With r2SCAN, we obtain for an O atom (bonded to 1 In and 2 Ga; 2.48 Å from the defect) at interstitial H (charge -1; as H on metal; nearest metals Ga at 1.5 Å, Ga at 2.6 Å, Ga at 2.7 Å, In at 2.8 Å and Ga at 3.1 Å) in amorphous oxide of In and Ga in the atomic ratio 1:5 (remark: not checked against measurements; a learned potential made the glass; usually not the lowest form at this charge; includes a lasting rearrangement of the glass; without the cell's charged background, about 0.2 eV higher per unit of positive charge; with the core hole its sign may differ) an O 1s binding energy shift in the initial-state approximation, relative to the O mean in the pristine film of -0.18 eV and an initial-state oxygen 1s core-electron binding energy minus that of the same atom without the defect of 0.06 eV.
With r2SCAN, we obtain for an O atom (bonded to 1 In and 2 Zn; 2.83 Å from the defect) at an O vacancy holding one H (charge +1; as H on metal; the missing O was bonded to 2 Ga and 1 Zn; nearest metals Ga at 1.7 Å, Zn at 2.1 Å, Ga at 2.4 Å, Zn at 3.5 Å and Zn at 3.6 Å) in amorphous In-Ga-Zn-O (In:Ga:Zn = 1:1:2) (remark: not checked against measurements; a learned potential made the glass; without the cell's charged background, about 0.2 eV higher per unit of positive charge; with the core hole its sign may differ) an O 1s binding energy shift in the initial-state approximation, relative to the O mean in the pristine film of -0.46 eV and an initial-state oxygen 1s core-electron binding energy minus that of the same atom without the defect of 0.19 eV.
Calculations on an O atom (bonded to 2 Ga and 1 Zn; 2.10 Å from the defect) at an O vacancy holding two H (charge +2; as one H on metal and a hydroxyl; the missing O was bonded to 2 Ga and 1 Zn; nearest metals Ga at 1.7 Å, Zn at 2.0 Å, Ga at 2.5 Å, Zn at 2.9 Å and Ga at 3.1 Å) in amorphous oxide of Ga and Zn in the atomic ratio 2:1 with r2SCAN (remark: not checked against measurements; a learned potential made the glass; includes a lasting rearrangement of the glass; without the cell's charged background, about 0.2 eV higher per unit of positive charge; with the core hole its sign may differ) yield an O 1s binding energy shift in the initial-state approximation, relative to the O mean in the pristine film of 0.22 eV and an initial-state oxygen 1s core-electron binding energy minus that of the same atom without the defect of 0.32 eV.
Calculations on an O atom (bonded to 4 In; 3.49 Å from the defect) at an O vacancy with one H 2.3 Å away (charge -1; as H on metal; the missing O was bonded to 1 In and 2 Zn; the metals nearest to the vacant site are Zn at 1.5 Å, Zn at 1.6 Å, In at 1.8 Å, In at 3.0 Å and In at 3.7 Å) in amorphous oxide of In and Zn in the atomic ratio 5:1 with r2SCAN (remark: not checked against measurements; a learned potential made the glass; it may ionize in a larger cell; metals trap two of the electrons, and in HSE06 such forms are almost never as stable as charge +1; without the cell's charged background, about 0.2 eV higher per unit of positive charge; with the core hole its sign may differ) yield an O 1s binding energy shift in the initial-state approximation, relative to the O mean in the pristine film of -0.12 eV and an initial-state oxygen 1s core-electron binding energy minus that of the same atom without the defect of -0.23 eV.
With r2SCAN, we obtain for an O atom (bonded to 1 Ga and 2 Zn; 2.51 Å from the defect) at an O vacancy holding two H (charge 0; as two H on metals; the missing O was bonded to 2 Ga and 1 Zn; nearest metals Ga at 1.7 Å, Ga at 2.0 Å, Zn at 2.4 Å, Zn at 3.0 Å and Zn at 3.3 Å) in amorphous oxide of Ga and Zn in the atomic ratio 1:1 (remark: not checked against measurements; a learned potential made the glass; with the core hole its sign may differ) an O 1s binding energy shift in the initial-state approximation, relative to the O mean in the pristine film of -0.45 eV and an initial-state oxygen 1s core-electron binding energy minus that of the same atom without the defect of -0.14 eV.
Calculations on an O atom (bonded to 3 In and 1 Zn; 3.36 Å from the defect) at an O vacancy holding two H (charge 0; as two H on metals; the missing O was bonded to 4 In; nearest metals In at 2.1 Å, In at 2.2 Å, In at 2.5 Å, In at 2.5 Å and Ga at 3.6 Å) in amorphous In-Ga-Zn-O (In:Ga:Zn = 3:1:2) with r2SCAN (remark: not checked against measurements; a learned potential made the glass; with the core hole its sign may differ) yield an O 1s binding energy shift in the initial-state approximation, relative to the O mean in the pristine film of -0.14 eV and an initial-state oxygen 1s core-electron binding energy minus that of the same atom without the defect of 0.24 eV.
Calculations on an O atom (bonded to 3 Ga; 1.70 Å from the defect) at interstitial H (charge +1; as a hydroxyl; nearest metals Ga at 2.4 Å, Ga at 2.4 Å, Ga at 2.5 Å, Ga at 2.5 Å and Ga at 2.6 Å) in glassy Ga₂O₃ with r2SCAN (remark: not checked against measurements; a learned potential made the glass; without the cell's charged background, about 0.2 eV higher per unit of positive charge; with the core hole its sign may differ) yield an O 1s binding energy shift in the initial-state approximation, relative to the O mean in the pristine film of 0.25 eV and an initial-state oxygen 1s core-electron binding energy minus that of the same atom without the defect of 0.45 eV.
With r2SCAN, we obtain for an O atom (bonded to 3 Ga; 2.90 Å from the defect) at an O vacancy holding one H (charge +1; as H on metal; the missing O was bonded to 2 Ga and 1 Zn; nearest metals Ga at 1.8 Å, Ga at 2.2 Å, Zn at 2.4 Å, Ga at 2.9 Å and Ga at 3.1 Å) in amorphous oxide of Ga and Zn in the atomic ratio 5:1 (remark: not checked against measurements; a learned potential made the glass; without the cell's charged background, about 0.2 eV higher per unit of positive charge; with the core hole its sign may differ) an O 1s binding energy shift in the initial-state approximation, relative to the O mean in the pristine film of 0.71 eV and an initial-state oxygen 1s core-electron binding energy minus that of the same atom without the defect of 0.05 eV.
Calculations on an O atom (bonded to 4 In; 3.37 Å from the defect) at interstitial H (charge -1; as a hydroxyl; nearest metals In at 2.7 Å, In at 2.7 Å, In at 2.7 Å, In at 2.8 Å and Ga at 3.1 Å) in amorphous In-Ga-Zn-O (In:Ga:Zn = 3:1:1) with r2SCAN (remark: not checked against measurements; a learned potential made the glass; metals trap two of the electrons, and in HSE06 such forms are almost never as stable as charge +1; includes a lasting rearrangement of the glass; without the cell's charged background, about 0.2 eV higher per unit of positive charge; with the core hole its sign may differ) yield an O 1s binding energy shift in the initial-state approximation, relative to the O mean in the pristine film of -0.47 eV and an initial-state oxygen 1s core-electron binding energy minus that of the same atom without the defect of -0.68 eV.
Calculations on an O atom (bonded to 2 In and 1 Zn; 2.77 Å from the defect) at interstitial H (charge -1; as a hydroxyl; nearest metals Zn at 2.4 Å, Zn at 2.5 Å, In at 2.7 Å, In at 2.8 Å and In at 3.0 Å) in amorphous oxide of In and Zn in the atomic ratio 2:1 with r2SCAN (remark: not checked against measurements; a learned potential made the glass; metals trap two of the electrons, and in HSE06 such forms are almost never as stable as charge +1; includes a lasting rearrangement of the glass; without the cell's charged background, about 0.2 eV higher per unit of positive charge; with the core hole its sign may differ) yield an O 1s binding energy shift in the initial-state approximation, relative to the O mean in the pristine film of -0.18 eV and an initial-state oxygen 1s core-electron binding energy minus that of the same atom without the defect of -0.07 eV.
With r2SCAN, we obtain for an O atom (bonded to 1 In and 2 Ga; 2.83 Å from the defect) at an O vacancy (charge 0; the missing O was bonded to 2 In and 2 Ga; nearest metals Ga at 1.7 Å, Ga at 1.8 Å, In at 2.0 Å, In at 2.4 Å and In at 3.5 Å) in amorphous In-Ga-Zn oxide (In:Ga:Zn = 3:2:1) (remark: not checked against measurements; a learned potential made the glass; includes a lasting rearrangement of the glass; with the core hole its sign may differ) an O 1s binding energy shift in the initial-state approximation, relative to the O mean in the pristine film of 0.50 eV and an initial-state oxygen 1s core-electron binding energy minus that of the same atom without the defect of 0.24 eV.
With r2SCAN, we obtain for an O atom (bonded to 3 In; 3.97 Å from the defect) at an O vacancy with one H 2.9 Å away (charge -1; as H on metal; the missing O was bonded to 1 In and 2 Ga; the metals nearest to the vacant site are Ga at 1.4 Å, Ga at 1.6 Å, In at 2.2 Å, Ga at 2.8 Å and Ga at 3.5 Å) in amorphous In-Ga-Zn-O (In:Ga:Zn = 2:3:1) (remark: not checked against measurements; a learned potential made the glass; metals trap two of the electrons, and in HSE06 such forms are almost never as stable as charge +1; without the cell's charged background, about 0.2 eV higher per unit of positive charge; with the core hole its sign may differ) an O 1s binding energy shift in the initial-state approximation, relative to the O mean in the pristine film of -0.42 eV and an initial-state oxygen 1s core-electron binding energy minus that of the same atom without the defect of 0.02 eV.
Calculations on an O atom (bonded to 3 In and 1 Zn; 2.71 Å from the defect) at an O vacancy holding two H (charge +2; as one H on metal and a hydroxyl; the missing O was bonded to 1 In and 3 Zn; nearest metals Zn at 1.7 Å, In at 1.9 Å, Zn at 2.2 Å, Zn at 2.7 Å and In at 3.3 Å) in amorphous oxide of In and Zn in the atomic ratio 1:2 with r2SCAN (remark: not checked against measurements; a learned potential made the glass; without the cell's charged background, about 0.2 eV higher per unit of positive charge; with the core hole its sign may differ) yield an O 1s binding energy shift in the initial-state approximation, relative to the O mean in the pristine film of 0.30 eV and an initial-state oxygen 1s core-electron binding energy minus that of the same atom without the defect of 0.08 eV.
Calculations on an O atom (bonded to 1 In, 1 Ga and 2 Zn; 2.68 Å from the defect) at an O vacancy holding one H (charge -1; as H on metal; the missing O was bonded to 3 Ga; nearest metals Ga at 1.7 Å, Ga at 2.0 Å, Ga at 2.2 Å, Ga at 3.0 Å and Zn at 3.3 Å) in amorphous InGaZnO4 (cooled at 3 K/ps) with r2SCAN (remark: not checked against measurements; a learned potential made the glass; metals trap two of the electrons, and in HSE06 such forms are almost never as stable as charge +1; without the cell's charged background, about 0.2 eV higher per unit of positive charge; with the core hole its sign may differ) yield an O 1s binding energy shift in the initial-state approximation, relative to the O mean in the pristine film of 0.17 eV and an initial-state oxygen 1s core-electron binding energy minus that of the same atom without the defect of 0.01 eV.
With r2SCAN, we obtain for an O atom (bonded to 2 In and 2 Zn; 3.40 Å from the defect) at interstitial H (charge -1; as H on metal; nearest metals Zn at 1.6 Å, Zn at 2.4 Å, Zn at 2.4 Å, Zn at 2.7 Å and Zn at 3.2 Å) in amorphous In-Zn oxide (In:Zn = 1:3) (remark: not checked against measurements; a learned potential made the glass; usually not the lowest form at this charge; includes a lasting rearrangement of the glass; without the cell's charged background, about 0.2 eV higher per unit of positive charge; with the core hole its sign may differ) an O 1s binding energy shift in the initial-state approximation, relative to the O mean in the pristine film of 0.25 eV and an initial-state oxygen 1s core-electron binding energy minus that of the same atom without the defect of 0.06 eV.
Calculations on an O atom (bonded to 2 In and 1 Ga; 3.10 Å from the defect) at an O vacancy holding one H (charge +1; as H on metal; the missing O was bonded to 1 In and 2 Ga; nearest metals Ga at 1.7 Å, In at 2.0 Å, Ga at 2.6 Å, Ga at 3.3 Å and In at 3.4 Å) in amorphous In-Ga oxide (In:Ga = 1:2) with r2SCAN (remark: not checked against measurements; a learned potential made the glass; without the cell's charged background, about 0.2 eV higher per unit of positive charge; with the core hole its sign may differ) yield an O 1s binding energy shift in the initial-state approximation, relative to the O mean in the pristine film of 0.22 eV and an initial-state oxygen 1s core-electron binding energy minus that of the same atom without the defect of 0.15 eV.